Computed values

α-Al2O3, vacancy-Ge pair (V_Al–Ge_Al), charge +1, spin 3/2, about C3 symmetry, nucleus: Al with 6 O at 1.84 to 1.99 Å, 1.87 Å from the atom with the most spin, mean of 3 alike
functional: r2SCAN on HSE06 geometries
remark: a state with opposed spins is lower; the ground state is unsure
²⁷Al quadrupolar coupling constant: -1.82 MHz
Voronoi atomic spin population ρ: -0.005 electrons